Ti4GeAsN2 (P-6m2, No. 187) | r²SCAN | shear modulus 104 GPa | E-modulus 262 GPa | lateral contraction ratio ν 0.26 | mass density 5.94 g/cm3 | bulk modulus B 181 GPa | universal anisotropy index A^U 0.36
Hf5Al (Cmmm, No. 65) | r²SCAN | N(EF) 0.97 per eV per atom